Calculated properties

Q: What does r2SCAN+rVV10 give for Li5Be2Mo8Si14N32 (P-3m1, No. 164)?
A: The average surface energy γ_avg of the Wulff particle is 0.94 J m⁻², the largest {hkl} Wulff area fraction is 78 %, the Wulff shape flatness is 6.52, the Wulff shape elongation is 1, the sphericity of the equilibrium crystal shape is 0.54 and the formation energy of a 5 nm nanoparticle is -1.027 eV per atom.

Q: What does r2SCAN+rVV10 give for Li7Be4Mo9Si14N36 (Amm2, No. 38)?
A: The average surface energy γ_avg of the Wulff particle is 1.05 J m⁻², the largest {hkl} Wulff area fraction is 77 %, the Wulff shape flatness is 6.05, the Wulff shape elongation is 1.04, the sphericity of the equilibrium crystal shape is 0.56 and the formation energy of a 5 nm nanoparticle is -1.049 eV per atom.

Q: What does r2SCAN+rVV10 give for KAl3Ge (P4/nmm)?
A: The average surface energy γ_avg of the Wulff particle is 0.31 J m⁻², the largest {hkl} Wulff area fraction is 60 %, the Wulff shape flatness is 3.38, the Wulff shape elongation is 1, the sphericity of the equilibrium crystal shape is 0.72 and the formation energy of a 5 nm nanoparticle is -0.014 eV per atom.

Q: What does r2SCAN+rVV10 give for Mn4GaSe4S4 (F-43m, No. 216)?
A: The average surface energy γ_avg of the Wulff particle is 0.28 J m⁻², the largest {hkl} Wulff area fraction is 100 %, the Wulff shape flatness is 1, the Wulff shape elongation is 1, the sphericity of the equilibrium crystal shape is 0.81 and the formation energy of a 5 nm nanoparticle is -0.720 eV per atom.

Task: estimate the r2SCAN+U result for 2H-BaNiO3 (P63/mmc).
Answer: average surface energy γ_avg of the Wulff particle 0.89 J m⁻², largest {hkl} Wulff area fraction 70 %, Wulff shape flatness 1, Wulff shape elongation 2.43, sphericity of the equilibrium crystal shape 0.85 and formation energy of a 5 nm nanoparticle -1.771 eV per atom

Q: What does DFT (r2SCAN) give for KHf3TiN5 (R3m, No. 160)?
A: The average surface energy γ_avg of the Wulff particle is 1.00 J m⁻², the largest {hkl} Wulff area fraction is 57 %, the Wulff shape flatness is 2.19, the Wulff shape elongation is 1, the sphericity of the equilibrium crystal shape is 0.76 and the formation energy of a 5 nm nanoparticle is -1.573 eV per atom.

Q: What does DFT (r2SCAN) give for Cs2PbHf2O6 (I4/mmm, No. 139)?
A: The average surface energy γ_avg of the Wulff particle is 0.21 J m⁻², the largest {hkl} Wulff area fraction is 74 %, the Wulff shape flatness is 5.07, the Wulff shape elongation is 1, the sphericity of the equilibrium crystal shape is 0.60 and the formation energy of a 5 nm nanoparticle is -2.611 eV per atom.

Task: estimate the DFT (r2SCAN) result for Y15Zr2N19 (P4/mmm, No. 123).
Answer: average surface energy γ_avg of the Wulff particle 0.66 J m⁻², largest {hkl} Wulff area fraction 59 %, Wulff shape flatness 2.9, Wulff shape elongation 1, sphericity of the equilibrium crystal shape 0.71 and formation energy of a 5 nm nanoparticle -1.715 eV per atom

Q: What does r2SCAN+rVV10 give for KNi3In4 (R-3m, No. 166)?
A: The average surface energy γ_avg of the Wulff particle is 0.40 J m⁻², the largest {hkl} Wulff area fraction is 75 %, the Wulff shape flatness is 5.63, the Wulff shape elongation is 1, the sphericity of the equilibrium crystal shape is 0.58 and the formation energy of a 5 nm nanoparticle is -0.101 eV per atom.

Task: estimate the DFT (r2SCAN) result for KVN2 (C2/c, No. 15).
Answer: average surface energy γ_avg of the Wulff particle 0.50 J m⁻², largest {hkl} Wulff area fraction 68 %, Wulff shape flatness 4.88, Wulff shape elongation 1.21, sphericity of the equilibrium crystal shape 0.61 and formation energy of a 5 nm nanoparticle -0.824 eV per atom

Task: estimate the r2SCAN+rVV10 result for Cs2La3Ga5Si4 (C2/m, No. 12).
Answer: average surface energy γ_avg of the Wulff particle 0.24 J m⁻², largest {hkl} Wulff area fraction 78 %, Wulff shape flatness 6.61, Wulff shape elongation 1.02, sphericity of the equilibrium crystal shape 0.53 and formation energy of a 5 nm nanoparticle -0.409 eV per atom

Q: What does DFT (r2SCAN) give for Y9CN5F6 (Cm, No. 8)?
A: The average surface energy γ_avg of the Wulff particle is 0.52 J m⁻², the largest {hkl} Wulff area fraction is 69 %, the Wulff shape flatness is 4.94, the Wulff shape elongation is 1, the sphericity of the equilibrium crystal shape is 0.61 and the formation energy of a 5 nm nanoparticle is -2.617 eV per atom.